Computed values

| Formula | Space group | System | Functional | Remark | Result | expt. |
|---|---|---|---|---|---|---|
| hexagonal Mn1 N4 Sc2 Si1 | P-6m2, no. 187 | - | LDA | - | calculated band gap 0.00 eV | - |
| Ba3La2Bi3 | P-4m2 | - | PBE | - | density of states within about 0.2 eV of the Fermi level 1.222 states/eV per atom | - |
| rhombohedral BiFeO3 | R3c | +2.4% biaxial strain in the (0001) plane | WC | - | net moment 0.00 μB/atom | BiFeO3 (perovskite): saturation moment per atom 0.01 μB (in a saturating field, 5 K, weak ferromagnetism of canted antiferromagnet, epitaxial film, SQUID magnetometry) |
| tetragonal Hf1 O9 Sr3 Ti2 | P4/mmm, no. 123 | +2.25% shear strain between [100] and [001] | PBE | doubtful: the cell may not be fully relaxed | energy relative to the unstrained cell 1.967 meV/atom | - |